{"formula": "Si2ON2", "sg": "Cmc21", "xc": "r2SCAN meta-GGA", "temperature coefficient of the band gap at 300 K [meV/K]": -0.63, "zero-point renormalisation (ZPR) of Eg [meV]": -614, "band-gap renormalisation ΔEg at T = 300 K [meV]": -711, "thermal shift of the energy gap on going from 0 to 300 K [meV]": -97, "average electronic dielectric constant": 3.20}
{"formula": "CdS", "sg": "P6_3mc, #186", "xc": "r2SCAN meta-GGA", "temperature coefficient of the band gap at 300 K [meV/K]": -0.47, "zero-point renormalisation (ZPR) of Eg [meV]": -98, "band-gap renormalisation ΔEg at T = 300 K [meV]": -199, "thermal shift of the energy gap on going from 0 to 300 K [meV]": -101, "average electronic dielectric constant": 5.40, "experimental value": "CdS (hexagonal, P63mc): electronic permittivity 5.3 (298 K)"}
{"formula": "BiO2", "sg": "C2/c, #15", "xc": "r2SCAN meta-GGA", "temperature coefficient of the band gap at 300 K [meV/K]": -0.74, "zero-point renormalisation (ZPR) of Eg [meV]": -383, "band-gap renormalisation ΔEg at T = 300 K [meV]": -517, "thermal shift of the energy gap on going from 0 to 300 K [meV]": -134, "average electronic dielectric constant": 6.30}
{"formula": "chalcopyrite CuAlSe2", "sg": "I-42d, #122", "xc": "r2SCAN meta-GGA", "constant-volume temperature coefficient of the bandgap at 300 K [meV/K]": -0.20, "electron-phonon zero-point renormalization of the band gap (fixed lattice) [meV]": -54, "explicit electron-phonon contribution to the Eg shift at 300 K (zero-point plus thermal) [meV]": -90}
{"formula": "chalcopyrite CuGaS2", "xc": "r2SCAN meta-GGA", "temperature coefficient of the band gap at 300 K [meV/K]": -0.32, "zero-point renormalisation (ZPR) of Eg [meV]": -97, "band-gap renormalisation ΔEg at T = 300 K [meV]": -149, "thermal shift of the energy gap on going from 0 to 300 K [meV]": -52, "average electronic dielectric constant": 7.40, "experimental value": "electronic permittivity 6.15 (chalcopyrite)"}
{"formula": "CuBS2", "sg": "I-42d", "xc": "r2SCAN meta-GGA", "temperature coefficient of the band gap at 300 K [meV/K]": -0.23, "zero-point renormalisation (ZPR) of Eg [meV]": -92, "band-gap renormalisation ΔEg at T = 300 K [meV]": -134, "thermal shift of the energy gap on going from 0 to 300 K [meV]": -42, "average electronic dielectric constant": 7.80}
{"formula": "ordered Mg0.25Cd0.25Zn0.5Te", "sg": "I-42m, #121", "xc": "r2SCAN meta-GGA", "constant-volume temperature coefficient of the bandgap at 300 K [meV/K]": -0.41, "electron-phonon zero-point renormalization of the band gap (fixed lattice) [meV]": -49, "explicit electron-phonon contribution to the Eg shift at 300 K (zero-point plus thermal) [meV]": -147}
{"formula": "MgHgS2", "sg": "P3m1", "xc": "r2SCAN meta-GGA", "temperature coefficient of the band gap at 300 K [meV/K]": -0.31, "zero-point renormalisation (ZPR) of Eg [meV]": -108, "band-gap renormalisation ΔEg at T = 300 K [meV]": -162, "thermal shift of the energy gap on going from 0 to 300 K [meV]": -54, "average electronic dielectric constant": 5.70}
{"formula": "orthorhombic YF3", "sg": "Pnma, #62", "xc": "r2SCAN meta-GGA", "constant-volume temperature coefficient of the bandgap at 300 K [meV/K]": -1.88, "electron-phonon zero-point renormalization of the band gap (fixed lattice) [meV]": -1101, "explicit electron-phonon contribution to the Eg shift at 300 K (zero-point plus thermal) [meV]": -1423}
{"formula": "La2ZnPtO6", "sg": "P21/c", "xc": "r2SCAN meta-GGA", "constant-volume temperature coefficient of the bandgap at 300 K [meV/K]": -0.59, "electron-phonon zero-point renormalization of the band gap (fixed lattice) [meV]": -355, "explicit electron-phonon contribution to the Eg shift at 300 K (zero-point plus thermal) [meV]": -444}
{"formula": "ordered MgTe0.5S0.5", "sg": "I-42d, #122", "xc": "r2SCAN meta-GGA", "dE_g/dT due to thermal expansion at 300 K [meV/K]": -0.05, "ΔEg from zero-point lattice expansion [meV]": -26, "thermal expansion contribution to the band gap renormalization at 300 K (including zero-point expansion) [meV]": -28}
{"formula": "BiInSe3", "sg": "R3m, #160", "xc": "r2SCAN meta-GGA", "constant-volume temperature coefficient of the bandgap at 300 K [meV/K]": -0.29, "electron-phonon zero-point renormalization of the band gap (fixed lattice) [meV]": -44, "explicit electron-phonon contribution to the Eg shift at 300 K (zero-point plus thermal) [meV]": -112}
{"formula": "layered hexagonal MgMoN2", "xc": "r2SCAN meta-GGA", "temperature coefficient of the band gap at 300 K [meV/K]": -0.14, "zero-point renormalisation (ZPR) of Eg [meV]": -93, "band-gap renormalisation ΔEg at T = 300 K [meV]": -113, "thermal shift of the energy gap on going from 0 to 300 K [meV]": -20, "average electronic dielectric constant": 11.20}
{"formula": "ZnTiF6", "sg": "R-3", "xc": "r2SCAN meta-GGA", "constant-volume temperature coefficient of the bandgap at 300 K [meV/K]": -1.76, "electron-phonon zero-point renormalization of the band gap (fixed lattice) [meV]": -1274, "explicit electron-phonon contribution to the Eg shift at 300 K (zero-point plus thermal) [meV]": -1565}
{"formula": "ScAlCO", "sg": "P6_3mc, #186", "xc": "r2SCAN meta-GGA", "temperature coefficient of the band gap at 300 K [meV/K]": -0.17, "zero-point renormalisation (ZPR) of Eg [meV]": -203, "band-gap renormalisation ΔEg at T = 300 K [meV]": -222, "thermal shift of the energy gap on going from 0 to 300 K [meV]": -19, "average electronic dielectric constant": 7.00}
{"formula": "rhombohedral YOF", "sg": "R-3m, #166", "xc": "r2SCAN meta-GGA", "dE_g/dT due to thermal expansion at 300 K [meV/K]": -0.06, "ΔEg from zero-point lattice expansion [meV]": -15, "thermal expansion contribution to the band gap renormalization at 300 K (including zero-point expansion) [meV]": -24}
{"formula": "orthorhombic antiperovskite Ca3AsN", "xc": "r2SCAN meta-GGA", "constant-volume temperature coefficient of the bandgap at 300 K [meV/K]": -0.06, "electron-phonon zero-point renormalization of the band gap (fixed lattice) [meV]": -92, "explicit electron-phonon contribution to the Eg shift at 300 K (zero-point plus thermal) [meV]": -93}
{"formula": "AgCd2GaSe2S2", "sg": "Cm, #8", "xc": "r2SCAN meta-GGA", "constant-volume temperature coefficient of the bandgap at 300 K [meV/K]": -0.20, "electron-phonon zero-point renormalization of the band gap (fixed lattice) [meV]": -65, "explicit electron-phonon contribution to the Eg shift at 300 K (zero-point plus thermal) [meV]": -103}
{"formula": "Th3P4", "sg": "I-43d, #220", "xc": "r2SCAN meta-GGA", "dE_g/dT due to thermal expansion at 300 K [meV/K]": 0.04, "ΔEg from zero-point lattice expansion [meV]": 6, "thermal expansion contribution to the band gap renormalization at 300 K (including zero-point expansion) [meV]": 15}
{"formula": "otavite (CdCO3)", "sg": "R-3c, #167", "xc": "r2SCAN meta-GGA", "dE_g/dT due to thermal expansion at 300 K [meV/K]": -0.18, "ΔEg from zero-point lattice expansion [meV]": -54, "thermal expansion contribution to the band gap renormalization at 300 K (including zero-point expansion) [meV]": -84}
{"formula": "α-Si3N4", "xc": "r2SCAN meta-GGA", "constant-volume temperature coefficient of the bandgap at 300 K [meV/K]": -0.39, "electron-phonon zero-point renormalization of the band gap (fixed lattice) [meV]": -519, "explicit electron-phonon contribution to the Eg shift at 300 K (zero-point plus thermal) [meV]": -573}
{"formula": "Y3CuGeS7", "sg": "P63", "xc": "r2SCAN meta-GGA", "dE_g/dT due to thermal expansion at 300 K [meV/K]": -0.06, "ΔEg from zero-point lattice expansion [meV]": -3, "thermal expansion contribution to the band gap renormalization at 300 K (including zero-point expansion) [meV]": -17}
{"formula": "lithium niobite (LiNbO2)", "xc": "r2SCAN meta-GGA", "dE_g/dT due to thermal expansion at 300 K [meV/K]": -0.02, "ΔEg from zero-point lattice expansion [meV]": -7, "thermal expansion contribution to the band gap renormalization at 300 K (including zero-point expansion) [meV]": -10}
{"formula": "rhombohedral BiAlO3", "sg": "R3c, #161", "xc": "r2SCAN meta-GGA", "temperature coefficient of the band gap at 300 K [meV/K]": -0.64, "zero-point renormalisation (ZPR) of Eg [meV]": -376, "band-gap renormalisation ΔEg at T = 300 K [meV]": -490, "thermal shift of the energy gap on going from 0 to 300 K [meV]": -114, "average electronic dielectric constant": 5.40}
{"formula": "Al6Ge5", "sg": "R-3c, #167", "xc": "r2SCAN meta-GGA", "constant-volume temperature coefficient of the bandgap at 300 K [meV/K]": -0.42, "electron-phonon zero-point renormalization of the band gap (fixed lattice) [meV]": -57, "explicit electron-phonon contribution to the Eg shift at 300 K (zero-point plus thermal) [meV]": -150}
{"formula": "HfS2", "sg": "R-3m", "xc": "r2SCAN meta-GGA", "constant-volume temperature coefficient of the bandgap at 300 K [meV/K]": -0.18, "electron-phonon zero-point renormalization of the band gap (fixed lattice) [meV]": -105, "explicit electron-phonon contribution to the Eg shift at 300 K (zero-point plus thermal) [meV]": -126}
{"formula": "ordered Ga0.5Al0.5N", "sg": "Pmc2_1, #26", "xc": "r2SCAN meta-GGA", "dE_g/dT due to thermal expansion at 300 K [meV/K]": -0.09, "ΔEg from zero-point lattice expansion [meV]": -62, "thermal expansion contribution to the band gap renormalization at 300 K (including zero-point expansion) [meV]": -71}
{"formula": "grossite (CaAl4O7)", "xc": "r2SCAN meta-GGA", "dE_g/dT due to thermal expansion at 300 K [meV/K]": -0.04, "ΔEg from zero-point lattice expansion [meV]": -51, "thermal expansion contribution to the band gap renormalization at 300 K (including zero-point expansion) [meV]": -55}
{"formula": "moissanite-6H (SiC)", "xc": "r2SCAN meta-GGA", "dE_g/dT due to thermal expansion at 300 K [meV/K]": 0.00, "ΔEg from zero-point lattice expansion [meV]": 0.00, "thermal expansion contribution to the band gap renormalization at 300 K (including zero-point expansion) [meV]": 0.00}
{"formula": "Zr3O3N2", "sg": "Cmcm", "xc": "r2SCAN meta-GGA", "temperature coefficient of the band gap at 300 K [meV/K]": -0.33, "zero-point renormalisation (ZPR) of Eg [meV]": -383, "band-gap renormalisation ΔEg at T = 300 K [meV]": -427, "thermal shift of the energy gap on going from 0 to 300 K [meV]": -44, "average electronic dielectric constant": 5.40}
{"formula": "MgZn2S3", "sg": "Cmc21", "xc": "r2SCAN meta-GGA", "temperature coefficient of the band gap at 300 K [meV/K]": -0.66, "zero-point renormalisation (ZPR) of Eg [meV]": -171, "band-gap renormalisation ΔEg at T = 300 K [meV]": -298, "thermal shift of the energy gap on going from 0 to 300 K [meV]": -127, "average electronic dielectric constant": 4.80}
{"formula": "TiRhBi", "sg": "F-43m", "xc": "r2SCAN meta-GGA", "temperature coefficient of the band gap at 300 K [meV/K]": -0.26, "zero-point renormalisation (ZPR) of Eg [meV]": -37, "band-gap renormalisation ΔEg at T = 300 K [meV]": -94, "thermal shift of the energy gap on going from 0 to 300 K [meV]": -57, "average electronic dielectric constant": 19.90}